First-principles data

r2SCAN+rVV10 shifted to the HSE06 gap predicts that CaB5O8(OH)·H2O (P21/c) has a n_b(589 nm) of 1.55, a refractive index at 5° from [001] at a wavelength of 589 nm of 1.56 and a 589 nm index of refraction with vibration direction approximately normal to (100) of 1.61.

r2SCAN+rVV10 shifted to the HSE06 gap gives KYMgSe3 (Cmcm) an index of refraction along a at a wavelength of 589 nm of 2.39, a n_b(589 nm) of 2.26 and a refractive index along the c axis at 589 nm of 2.35.

r2SCAN+rVV10 shifted to the HSE06 gap gives Fr2Zn2Se3 (C2/m) a refractive index n for 589 nm light polarised almost normal to the a–b plane of 2.38, a refractive index n at 3° from [100] (λ = 589 nm) of 2.50 and a n_b(589 nm) of 2.54.

r2SCAN+rVV10 shifted to the HSE06 gap gives Ra3PbS4 (Pmmm) an index of refraction along a at a wavelength of 589 nm of 2.55, a n_b(589 nm) of 2.73 and a refractive index along the c axis at 589 nm of 2.50.

r2SCAN+rVV10 shifted to the HSE06 gap gives Cs3Sr2PaSe6 (C2/m) a refractive index at 589 nm normal to the ab plane of 2.24, a n_b(589 nm) of 2.27 and an index of refraction along a at a wavelength of 589 nm of 2.27.

r2SCAN+rVV10 shifted to the HSE06 gap predicts that C5H8N2O5 (P-1) has a refractive index n at 26° from [100] (λ = 589 nm) of 1.52, a refractive index at 32° from [001] at a wavelength of 589 nm of 1.66 and a RI at 589 nm (vibration direction 37° from b) of 1.71.

r2SCAN shifted to the HSE06 gap predicts that RbZn(SO4)Cl (P21/c) has a n_b(589 nm) of 1.57, a refractive index at 16° from [001] at a wavelength of 589 nm of 1.57 and a refractive index n at 10° from [100] (λ = 589 nm) of 1.61.

r2SCAN shifted to the HSE06 gap + spin-orbit coupling gives BaCa4Te5 (C2/m) a n_b(589 nm) of 2.62, a refractive index n at 54° from [100] (λ = 589 nm) of 2.62 and a refractive index at 25° from [001] at a wavelength of 589 nm of 2.63.

r2SCAN+U+rVV10 shifted to the HSE06 gap predicts that Tl3MoBr2Cl6 (P-1) has a RI at 589 nm (vibration direction 32° from b) of 2.27, a refractive index n at 29° from [100] (λ = 589 nm) of 2.31 and a refractive index at 25° from [001] at a wavelength of 589 nm of 2.58.

r2SCAN shifted to the HSE06 gap predicts that CuP3O8 (C2/m) has a refractive index n at 21° from [100] (λ = 589 nm) of 1.63, a n_b(589 nm) of 1.64 and a refractive index at 32° from [001] at a wavelength of 589 nm of 1.67.

r2SCAN+U shifted to the HSE06 gap predicts that KMo(BO3)2 (R-3) has a refractive index at 589 nm (E ⊥ c) of 2.51 and a refractive index along the c axis at 589 nm of 1.92.

r2SCAN shifted to the HSE06 gap predicts that Sc2TiSe4 (C2/m) has a refractive index n at 3° from [100] (λ = 589 nm) of 2.87, a RI at 589 nm (vibration direction 7° from b) of 2.60 and a refractive index n for 589 nm light polarised almost normal to the a–b plane of 2.95.

r2SCAN shifted to the HSE06 gap gives LiTaO3 (Pnma) an index of refraction along a at a wavelength of 589 nm of 2.26, a n_b(589 nm) of 1.98 and a refractive index along the c axis at 589 nm of 2.15. Experiment gives LiTaO3 (R3c) a refractive index of 2.18 (single crystal, in the basal plane, ordinary index) and a refractive index of 2.18 (at 550 nm, along c, 300 K).

r2SCAN+U shifted to the HSE06 gap gives Cr2(SO4)3 (P21/c) a refractive index n for 589 nm light polarised almost normal to the a–b plane of 1.77, a refractive index n at 10° from [100] (λ = 589 nm) of 1.78 and a n_b(589 nm) of 1.78.

r2SCAN+rVV10 shifted to the HSE06 gap predicts that NaBeInBr4 (P21/m) has a refractive index n at 7° from [100] (λ = 589 nm) of 2.00, a n_b(589 nm) of 2.02 and a refractive index n for 589 nm light polarised almost normal to the a–b plane of 2.07.

r2SCAN shifted to the HSE06 gap gives Rb3Lu(AsO4)2 (P-3m1) a refractive index at 589 nm (E ⊥ c) of 1.69 and a refractive index along the c axis at 589 nm of 1.70.

r2SCAN+U+rVV10 shifted to the HSE06 gap gives NiReF6 (P-1) a RI at 589 nm (vibration direction 11° from b) of 1.56, a 589 nm index of refraction with vibration direction approximately normal to (100) of 1.56 and a refractive index along the c axis at 589 nm of 1.72.

r2SCAN shifted to the HSE06 gap gives Ca7IrN6 (Ibam) an index of refraction along a at a wavelength of 589 nm of 1.83, a n_b(589 nm) of 2.31 and a refractive index along the c axis at 589 nm of 2.61.

r2SCAN shifted to the HSE06 gap gives SrLaCuAlO5 (Pbcm) an index of refraction along a at a wavelength of 589 nm of 1.84, a n_b(589 nm) of 2.23 and a refractive index along the c axis at 589 nm of 2.19.

r2SCAN shifted to the HSE06 gap predicts that MgAuF6 (R-3) has a refractive index at 589 nm (E ⊥ c) of 1.79 and a refractive index along the c axis at 589 nm of 1.84.

r2SCAN shifted to the HSE06 gap predicts that La2MoO6 (P21/c) has a refractive index at 15° from [001] at a wavelength of 589 nm of 2.22, a refractive index n at 47° from [100] (λ = 589 nm) of 2.25 and a n_b(589 nm) of 2.29.

r2SCAN+rVV10 shifted to the HSE06 gap gives C3H7Br2NO2Pb (P21/c) a refractive index at 589 nm normal to the ab plane of 1.93, a n_b(589 nm) of 1.96 and an index of refraction along a at a wavelength of 589 nm of 2.15.

r2SCAN+U+rVV10 shifted to the HSE06 gap gives CsK2MnBr5 (I4/mcm) a refractive index at 589 nm (E ⊥ c) of 1.75 and a refractive index along the c axis at 589 nm of 1.77.

r2SCAN+rVV10 shifted to the HSE06 gap predicts that CuSe2O5 (C2/c) has a n_b(589 nm) of 1.98, a refractive index along a* (λ = 589 nm) of 1.99 and a refractive index along the c axis at 589 nm of 2.08.

r2SCAN shifted to the HSE06 gap gives CaBiTaO5 (Pbca) an index of refraction along a at a wavelength of 589 nm of 2.16, a n_b(589 nm) of 2.16 and a refractive index along the c axis at 589 nm of 2.14.

r2SCAN+rVV10 shifted to the HSE06 gap predicts that CaZnPBr (R-3m) has a refractive index at 589 nm (E ⊥ c) of 2.69 and a refractive index along the c axis at 589 nm of 2.54.

r2SCAN+U shifted to the HSE06 gap predicts that ZnCo2F6 (P-31m) has a refractive index at 589 nm (E ⊥ c) of 1.58 and a refractive index along the c axis at 589 nm of 1.54.

r2SCAN shifted to the HSE06 gap gives Rb2Zn3RuF12 (R-3m) a refractive index at 589 nm (E ⊥ c) of 1.52 and a refractive index along the c axis at 589 nm of 1.53.

r2SCAN shifted to the HSE06 gap gives BiTaO4 (Pnc2) an index of refraction along a at a wavelength of 589 nm of 2.46, a n_b(589 nm) of 2.35 and a refractive index along the c axis at 589 nm of 2.22.

r2SCAN+U+rVV10 shifted to the HSE06 gap predicts that Li3Tl3MnCl8 (R-3m) has a refractive index at 589 nm (E ⊥ c) of 1.96 and a refractive index along the c axis at 589 nm of 2.05.

r2SCAN shifted to the HSE06 gap gives La2Cu2O5 (C2/m) a refractive index at 52° from [001] at a wavelength of 589 nm of 2.00, a refractive index n at 32° from [100] (λ = 589 nm) of 2.32 and a n_b(589 nm) of 3.12.

r2SCAN+rVV10 shifted to the HSE06 gap predicts that Sn(OH)Cl (C2/m) has a refractive index at 17° from [001] at a wavelength of 589 nm of 2.05, a n_b(589 nm) of 2.24 and a refractive index n at 11° from [100] (λ = 589 nm) of 2.37.